Formula, Symmetry, Theory, Remark, Total energy with respect to the P63mc structure [meV atom⁻¹]
3C-SiC, "F-43m, cubic", DFT (PBE), doubtful: it includes the strain energy of another functional's geometry, 0.62